Simulation summary

1. BaZn$_{12}$ (space group I4/mmm): r2SCAN resistivity times mean free path along worst axis 21.0 ×10⁻¹⁶ Ω m²
2. SrMgCuSn$_{2}$ (space group I$\bar{4}$m2): r2SCAN resistivity times mean free path along worst axis 34.9 ×10⁻¹⁶ Ω m²
3. Sc$_{2}$PdGa$_{2}$ (space group C2/m): r2SCAN resistivity times mean free path along worst axis 43.4 ×10⁻¹⁶ Ω m²
4. ScFe$_{4}$P$_{2}$ (space group P4$_{2}$/mnm): r2SCAN resistivity times mean free path along worst axis 19.5 ×10⁻¹⁶ Ω m², spin polarisation of current 25 %